DFT results

Q: What does MACE-MPA-0 (machine-learned potential) give for Ta<sub>8</sub>Ru<sub>3</sub>Mg (space group No. 123)?
A: The bulk modulus B is 185 GPa.

Task: estimate the PBEsol result for GdSbO<sub>4</sub> (space group No. 13).
Answer: bulk modulus B 130 GPa

Q: What does PBEsol give for Na2InAlS4 (space group I-4)?
A: The bulk modulus B is 32 GPa.

Task: estimate the PBEsol result for Hf<sub>4</sub>Pt<sub>3</sub>Co (space group No. 6).
Answer: bulk modulus B 186 GPa

Task: estimate the Stillinger-Weber (force field) result for HgZnSe2 (space group P63mc).
Answer: bulk modulus B 59 GPa

Q: What does PET-OMAD-S (machine-learned potential) give for Zr<sub>3</sub>TaSn<sub>2</sub> (space group No. 164)?
A: The bulk modulus B is 122 GPa.

Task: estimate the MACE-MPA-0 (machine-learned potential) result for YLuSi<sub>2</sub>O<sub>7</sub> (space group No. 5).
Answer: bulk modulus B 142 GPa

Task: estimate the PBEsol result for GaSiP (space group No. 160).
Answer: bulk modulus B 86 GPa

Task: estimate the r2SCAN result for SrRu2O6 (space group P-31m).
Answer: bulk modulus B 104 GPa

Q: What does PBEsol give for Pd<sub>3</sub>Se<sub>4</sub> (space group No. 227) (on the lattice of Mn3Se4)?
A: The bulk modulus B is 119 GPa.

Q: What does PET-OMat-S (machine-learned potential) give for CaRhFeGe<sub>2</sub> (space group No. 119)?
A: The bulk modulus B is 105 GPa.

Task: estimate the r2SCAN result for Cu5Ge (space group R32).
Answer: bulk modulus B 151 GPa

Task: estimate the HSE06 result for V<sub>3</sub>Ta<sub>2</sub>Al (space group No. 123) (on the lattice of V3W2Al).
Answer: bulk modulus B 227 GPa

Q: What does PBEsol give for ZrSe (space group No. 194)?
A: The bulk modulus B is 131 GPa.

Task: estimate the SevenNet-0 (machine-learned potential) result for NbFeSb (space group P63mc).
Answer: bulk modulus B 149 GPa

Q: What does PBEsol give for CdRuNi<sub>2</sub>C (space group No. 123)?
A: The bulk modulus B is 227 GPa.

Task: estimate the PBEsol result for InB<sub>2</sub>NSb<sub>2</sub> (space group No. 156) (on the lattice of GaB2NSb2).
Answer: bulk modulus B 143 GPa

Q: What does PBEsol give for TiSi (space group Cmmm)?
A: The bulk modulus B is 145 GPa.

Task: estimate the r2SCAN result for FeAlGe (space group No. 107).
Answer: bulk modulus B 152 GPa

Q: What does PBEsol give for ScC2 (space group C2/m)?
A: The bulk modulus B is 125 GPa.

Q: What does PBEsol give for Fe<sub>6</sub>Mn<sub>3</sub>PdNi<sub>2</sub> (space group No. 123) (remark: doubtful)?
A: The bulk modulus B is 196 GPa.

Q: What does PBEsol give for ordered Sn<sub>0.5</sub>Ge<sub>0.5</sub>Te (space group No. 123)?
A: The bulk modulus B is 52 GPa.

Task: estimate the PBEsol result for Ag<sub>2</sub>CdGeS<sub>3</sub>Se (space group No. 8).
Answer: bulk modulus B 61 GPa

Q: What does HSE06 give for Rb2SI4 (space group I4/mmm)?
A: The bulk modulus B is 7 GPa.

Q: What does r2SCAN give for silver tetracyanoborate (AgBC<sub>4</sub>N<sub>4</sub>) (space group No. 215)?
A: The bulk modulus B is 37 GPa.

Q: What does PET-MAD-S 1.6 (machine-learned potential) give for TiSn<sub>3</sub>S<sub>7</sub>Se (space group No. 160)?
A: The bulk modulus B is 46 GPa.

Q: What does PBEsol give for K<sub>2</sub>PdF<sub>3</sub>Br (space group No. 38)?
A: The bulk modulus B is 22 GPa.

Task: estimate the r2SCAN result for MnFeRhGe (space group No. 216).
Answer: bulk modulus B 137 GPa

Q: What does WC give for AgCu2PTe4 (space group I-42m)?
A: The bulk modulus B is 60 GPa.

Task: estimate the PET-OMAD-S (machine-learned potential) result for SrIn (space group R-3m) (started as R-3m).
Answer: bulk modulus B 27 GPa

Q: What does SevenNet-l3i5+D3(BJ) (machine-learned potential) give for Ac<sub>2</sub>HfN<sub>2</sub>S<sub>2</sub> (space group No. 139)?
A: The bulk modulus B is 138 GPa.

Task: estimate the r2SCAN result for Mo2W5 (space group R-3m).
Answer: bulk modulus B 305 GPa